Compound & Space group & System & Method & Remark & Result & measured \\
\hline
HgBe$_{3}$S$_{4}$ & Cm & - & DFT-PBE & - & crystallographic density D$_{x}$ 4.278 g/cm3; mean NN distance 2.166 Å; unit cell dimension a 13.55 Å; b 3.582 Å; cell length c 6.362 Å; angle between the a and c axes of the conventional cell 116.5 degrees & - \\
3C-SiC & F$\bar{4}$3m & - & PET-OMat-S (machine-learned potential) & doubtful: it includes the strain energy of another functional's geometry & formation energy from the elements -0.27 eV atom⁻¹ & formation enthalpy -66.9 kJ/mol (3C, 300 K) \\
Ag$_{6}$InSn & P4/mmm & uniaxial [001] strain of +2% & DFT-PBEsol & - & unit cell dimension a 4.120 Å; cell length c 8.482 Å; crystallographic density D$_{x}$ 10.16 g/cm3; mean NN distance 2.913 Å; shortest In–neighbor distance in the first coordination shell 2.913 Å; longest In–X distance (X = first-shell neighbor) 2.946 Å & - \\
α-TiNBr & - & (001) biaxial strain, ε = -0.75% & LDA+U & doubtful & electron band mass 0.44 m₀ & - \\
MgGeFe$_{4}$O$_{8}$ & F$\bar{4}$3m & ↑↓↑↓ spin stacking of (001) planes & WC & - & electronic DOS in a window of about ±0.4 eV centered on the Fermi energy 0.631 states/eV per atom; largest local magnetic moment (spin contribution) 3.730 Bohr magnetons & - \\
beta-SbO$_{2}$ & - & - & HSE06@PBE & - & computed band gap E$_{g}$ 3.34 eV & SbO2 (phase not stated): optical gap 2.95 eV (UV spectroscopy) \\
Re2Se4Cl5 & P1 & - & TASK & - & largest local magnetic moment (spin contribution) 1.040 Bohr magnetons & - \\
Mg$_{7}$SiN$_{6}$ & Ibam & (001)-plane biaxial strain: +1.6%, cell clamped out of plane & MACE-MPA-0+D3(BJ) (machine-learned potential) & - & strain energy 5.658 meV per atom; mean in-plane stress (negative in compression) 4.888 GPa & - \\